DFT results

r2SCAN meta-GGA predicts that monoclinic Mg₂ZnGa₃ (space group No. 8) has a cell volume per atom of 18 Å³ per atom.
r2SCAN meta-GGA gives triclinic LaCoN₃ (space group No. 2) an elastic stiffness constant C45 of 7.2 GPa, an elastic stiffness constant C46 of -1.4 GPa and an elastic stiffness constant C56 of -12.4 GPa.
r2SCAN meta-GGA gives tetragonal Y₂FeZnC (space group No. 123) an abs(C_Q) for Zn of 2.18 MHz, a highest NQR transition frequency for Zn of 0.653 MHz, a principal EFG component V_zz at the C site of -2.20 ×10²¹ V/m² and a carbon electric field gradient (EFG) asymmetry parameter of 0.00.
r2SCAN meta-GGA gives ScMnFeSi2 (space group I-4m2) a net spin moment of 0.8 μB/atom.
r2SCAN meta-GGA predicts that Ce3NiPt2Pb2Sn (space group Amm2) has a per-atom electron population of the occupied Sn(5s) states of 1.4, a Sn 5s-band center vs. E_F (occupied states) of -7.67 eV, a per-atom electron population of the occupied Sn(5p) states of 2.7 and a Sn 5p-band center vs. E_F (occupied states) of -2.95 eV.
r2SCAN+U predicts that monoclinic Rb₂LiVCl₆ (space group No. 12) has an electron effective mass along [010] of 9.3 mₑ and an electron effective mass at 2° from the a axis of 18 mₑ.
HSE06 hybrid DFT gives denningite-type CuMnTe₄O₁₀ a theoretical energy band gap of 3.3 eV.
r2SCAN meta-GGA predicts that monoclinic TiTa₆C₃S₆ (space group No. 12) has an elastic stiffness constant C46 of -7.7 GPa.
r2SCAN meta-GGA predicts that hexagonal CaMg₃Zn₃ (space group No. 176) has a bandwidth of hyperbolic dispersion of 0.00 eV and a ⟨ε_2^inter⟩ (800–2500 nm) of 62.
HSE06 hybrid DFT predicts that monoclinic Cs₂Ac₂PaS₆ (space group No. 12) has a theoretical smallest direct gap of 2.17 eV.
HSE06 hybrid DFT predicts that orthorhombic CaSn₂Te₃ (space group No. 71) has a theoretical smallest direct gap of 0.97 eV, a theoretical electronic band gap E_g with SOC included of 0.75 eV and a theoretical direct gap E_g,dir with spin-orbit coupling included of 0.75 eV.
r2SCAN+U predicts that monoclinic ScGa₂MoO₆ (space group No. 15) has an E_f of -2.5 eV atom⁻¹.
r2SCAN meta-GGA predicts that Fe2NbGa (space group P4/mmm) has a net spin moment of 0.0 μB/atom.
r2SCAN meta-GGA gives Li8Bi2PdO10 (space group C2/m) an incompressibility of 82 GPa.
r2SCAN meta-GGA predicts that orthorhombic YScPtGa (space group No. 38) has a per-atom electron population of the occupied Ga(4s) states of 1.2, a Ga 4s-band center vs. E_F (occupied states) of -6.50 eV, a per-atom electron population of the occupied Ga(4p) states of 2.5 and a Ga 4p-band center vs. E_F (occupied states) of -2.15 eV.
r2SCAN+U gives hexagonal Mg₂Mn₃O₈ (space group No. 186) a cell volume per atom of 10 Å³ per atom.